First-principles data

Task: estimate the HSE06//r²SCAN+rVV10 result for initially clean GaN(10-10) after adsorption of 4.1 H atoms per nm² (surface unit cell of 0.99 nm²).
Answer: shift of the vacuum level from the unmodified surface (against the potential deep in the slab) 0.00 eV

Task: estimate the HSE06//r²SCAN+rVV10 result for initially bare tetragonal SrTiO3(001), SrO-ended, after replacing 14.9 O per nm² by S (1.21 nm² cell) (remark: a rebuilt layer, which a real surface needn't reach; the slab may be too thin).
Answer: shift of the vacuum level from the unmodified surface (against the potential deep in the slab) 2.81 eV

Task: estimate the rev-vdW-DF2//r²SCAN+rVV10 result for F-decorated α-quartz SiO2(0001) (9.7 per nm²) after adsorption of 2.8 HF per nm² (surface unit cell of 1.44 nm²) (remark: a rebuilt layer, which a real surface needn't reach).
Answer: shift of the vacuum level from the unmodified surface (against the potential deep in the slab) 0.01 eV

Task: estimate the rev-vdW-DF2//r²SCAN+rVV10 result for the silicon (110) surface, fully hydrogen-terminated with one H per top Si atom, after adsorbing 9.6 H per nm² (surface unit cell of 1.25 nm²) (remark: a rebuilt layer, which a real surface needn't reach; r2SCAN+rVV10 missed its lab check on level shifts).
Answer: shift of the vacuum level from the unmodified surface (against the potential deep in the slab) 0.07 eV

Task: estimate the RPBE//r²SCAN+rVV10 result for rearranged bare monoclinic ZrO2(001) after adsorption of 5.6 HF/nm² (surface unit cell of 1.07 nm²) (remark: a rebuilt layer, which a real surface needn't reach).
Answer: shift of the vacuum level from the unmodified surface (against the potential deep in the slab) -0.61 eV

Task: estimate the HSE06//r²SCAN+rVV10 result for diamond(111), with one H on each top C atom, after replacing 13.7 H per nm² by Cl (surface unit cell of 0.88 nm²) (remark: r2SCAN+rVV10 missed its lab check on level shifts; this coverage is unstable against its neighbours, or a lower structure was missed).
Answer: shift of the vacuum level from the unmodified surface (against the potential deep in the slab) 3.51 eV

Q: What does r²SCAN+rVV10 give for clean hexagonal La2O3(0001) after uptake of 7.5 HCl/nm² (surface unit cell of 1.20 nm²) (remark: a rebuilt layer, which a real surface needn't reach)?
A: The shift of the vacuum level from the unmodified surface (against the potential deep in the slab) is 0.73 eV.

Q: What does rev-vdW-DF2//r²SCAN+rVV10 give for β-Si3N4(10-10) (clean starting surface, H(ads) surface density 9.1 nm⁻²) (surface unit cell of 1.32 nm²) (remark: a rebuilt layer, which a real surface needn't reach)?
A: The shift of the vacuum level from the unmodified surface (against the potential deep in the slab) is -1.37 eV.

Q: What does r²SCAN+rVV10 give for initially bare α-Al2O3(0001), after replacing 2.9 O per nm² by S (1.37 nm² cell) (remark: a rebuilt layer, which a real surface needn't reach)?
A: The shift of the vacuum level from the unmodified surface (against the potential deep in the slab) is 2.35 eV.

Q: What does r²SCAN+rVV10 give for AlN(0001) with F:Al(top) = 3:4 after 1.0 HF per nm² have adsorbed (surface unit cell of 1.00 nm²) (remark: a rebuilt layer, which a real surface needn't reach; the polar slab has an unscreened field)?
A: The shift of the vacuum level from the unmodified surface (against the potential deep in the slab) is 0.59 eV.

Task: estimate the r²SCAN+rVV10 result for 4H-SiC(000-1), with one H on each top C atom, after replacing 12.2 H per nm² by F (0.98 nm² cell) (remark: a rebuilt layer, which a real surface needn't reach; on the hexagonally stacked one of this polytype's two terraces; this method missed its lab check on level shifts).
Answer: shift of the vacuum level from the unmodified surface (against the potential deep in the slab) 4.35 eV